Computed values

Task: estimate the PBE linear response result for PdCo2MnN (P4/mmm) (transition: Curie).
Answer: θCW (linear response) 380 K

Task: estimate the r2SCAN+rVV10 result for NiLi6Cl8 (Fm-3m).
Answer: calculated Eg 2.60 eV